* tetragonal CdCrF4 (space group #140), +3% shear, axes [110] and [001]: PET-OMat-S (machine-learned potential) elastic strain energy 1.122 meV atom⁻¹, shear stress σs 0.882 GPa